With DFT (PBEsol), we obtain for GeSi5 (space group P3m1) (+2.25% biaxial strain in the (0001) plane, other dimensions held) an energy relative to the unstrained structure of 13.89 meV per atom and a mean in-plane stress σ∥ (positive = tensile) of 4.647 GPa.
Calculations on monoclinic Ge1 N4 Sn2 (space group No. 11) (shear strain of +5.4% between the [100] and [010] directions) with DFT (PBEsol) yield an energy relative to the unstrained structure of 4.399 meV per atom and a shear stress τ of 1.718 GPa.
With PET-OMat-S (machine-learned potential), we obtain for TaNbN2 (space group Pm) (-2% uniaxial strain along [100]) an energy relative to the unstrained structure of 5.534 meV per atom and an applied uniaxial stress (σ > 0 for tension) of -7.588 GPa.
Calculations on GeSi2N4 (space group P21/m) (-3.6% biaxial strain in the (001) plane) with PET-MAD-S 1.6 (machine-learned potential) yield an energy relative to the unstrained structure of 39.82 meV per atom and a mean in-plane stress σ∥ (positive = tensile) of -16.91 GPa.
With MS2, we obtain for wurtzite ZnS (space group P63mc) (+1% uniaxial strain along [0001], other dimensions held) an energy relative to the unstrained structure of 0.646 meV per atom and an applied uniaxial stress (σ > 0 for tension) of 1.455 GPa.
With Stillinger-Weber (force field), we obtain for monoclinic Cd1 S1 Se1 Zn1 (space group No. 6) (+1% uniaxial strain parallel to [010]) an energy relative to the unstrained structure of 0.708 meV per atom and an applied uniaxial stress (σ > 0 for tension) of 0.954 GPa.
Calculations on orthorhombic O3 Si1 Zn1 (space group No. 72) (-0.75% uniaxial strain parallel to [100]) with PET-OMat-S (machine-learned potential) yield an energy relative to the unstrained structure of 0.121 meV per atom and an applied uniaxial stress (σ > 0 for tension) of -0.337 GPa.
Calculations on monoclinic Cd3 O10 Se3 (space group No. 4) (-4.5% biaxial strain parallel to (010)) with DFT (PBEsol) (remark: doubtful) yield an energy relative to the unstrained structure of 18.47 meV per atom.
Calculations on willemite-II Si3N4 (space group No. 220) (-1.2% uniaxial strain parallel to [111]) with DFT (PBE) yield an energy relative to the unstrained structure of 2.256 meV per atom and an applied uniaxial stress (σ > 0 for tension) of -6.040 GPa.
Calculations on orthorhombic ordered Sn0.5Ge0.5N (space group No. 46) (-0.5% biaxial strain parallel to (001)) with PET-OMAD-S+D3(BJ) (machine-learned potential) yield an energy relative to the unstrained structure of 0.522 meV per atom and a mean in-plane stress σ∥ (positive = tensile) of -1.262 GPa.
Calculations on HfWO5 (space group Pmn21) (-0.5% uniaxial strain along [001]) with DFT (PBE) yield an energy relative to the unstrained structure of 0.246 meV per atom and an applied uniaxial stress (σ > 0 for tension) of -0.948 GPa.
Calculations on PbZrO3 (space group Pnma) (+3% uniaxial strain along [010], other dimensions held) with PET-OMat-S+D3(BJ) (machine-learned potential) yield an energy relative to the unstrained structure of 9.156 meV per atom and an applied uniaxial stress (σ > 0 for tension) of 6.654 GPa.
With MACE-MPA-0 (machine-learned potential), we obtain for orthorhombic Ge2 O8 Si1 Sn1 (space group No. 47) (-1.5% biaxial strain parallel to (001)) an energy relative to the unstrained structure of 9.188 meV per atom and a mean in-plane stress σ∥ (positive = tensile) of -10.09 GPa.
Calculations on hexagonal Ba3 Nb2 O9 Pb1 (space group No. 194) (-0.5% biaxial strain parallel to (0001)) with DFT (PBEsol) yield an energy relative to the unstrained structure of 0.488 meV per atom and a mean in-plane stress σ∥ (positive = tensile) of -0.863 GPa.
With DFT-LDA, we obtain for GeSi11 (space group Pmm2) (+2% uniaxial strain along [010]) an energy relative to the unstrained structure of 3.848 meV per atom and an applied uniaxial stress (σ > 0 for tension) of 3.066 GPa.
With DFT (PBEsol), we obtain for rock-salt InN (space group Fm-3m) (+1.5% biaxial strain in the (001) plane) an energy relative to the unstrained structure of 4.824 meV per atom and a mean in-plane stress σ∥ (positive = tensile) of 4.089 GPa.
With CHGNet 0.3.0 (machine-learned potential), we obtain for rhombohedral ordered Hg0.5Zn0.5S (space group No. 160) (-1.6% biaxial strain parallel to (11-20)) an energy relative to the unstrained structure of 1.900 meV per atom and a mean in-plane stress σ∥ (positive = tensile) of -0.778 GPa.
With DFT (PBE), we obtain for hexagonal C2 Si1 Ta1 Ti2 (space group No. 186) (+2.25% biaxial strain parallel to (0001)) (remark: doubtful) an energy relative to the unstrained structure of 11.82 meV per atom.
With PET-OMat-S (machine-learned potential), we obtain for B20 NiSi (space group P213) (+2% uniaxial strain along [001], other dimensions held) an energy relative to the unstrained structure of 3.032 meV per atom and an applied uniaxial stress (σ > 0 for tension) of 4.063 GPa.
Calculations on a sheet of CaCl2 (+3% uniaxial strain in its plane, at right angles to a shortest lattice vector, other dimensions held) with DFT-LDA yield an energy relative to the unstrained structure of 3.327 meV per atom and a uniaxial stress as force per unit width (positive for tension) of 0.770 N/m.
With PET-OMat-S (machine-learned potential), we obtain for orthorhombic ordered Si0.75Ge0.25O2 (space group No. 47) (+1.5% [100] uniaxial strain, lateral dimensions fixed) an energy relative to the unstrained structure of 3.609 meV per atom and an applied uniaxial stress (σ > 0 for tension) of 8.936 GPa.
With PW91, we obtain for monoclinic ordered SnS0.5Te0.5 (space group No. 8) (-3% [100] uniaxial strain, lateral dimensions fixed) an energy relative to the unstrained structure of 5.897 meV per atom and an applied uniaxial stress (σ > 0 for tension) of -2.400 GPa.
With PET-OMAD-S (machine-learned potential), we obtain for monoclinic In1 N7 Sc5 Y1 (space group No. 8) (-2% biaxial strain parallel to (001)) an energy relative to the unstrained structure of 12.76 meV per atom and a mean in-plane stress σ∥ (positive = tensile) of -8.952 GPa.
Calculations on orthorhombic ordered Zr0.25Ti0.75O2 (space group No. 21) (+1.5% biaxial strain parallel to (010)) with LDA+U yield an energy relative to the unstrained structure of 5.421 meV per atom and a mean in-plane stress σ∥ (positive = tensile) of 4.776 GPa.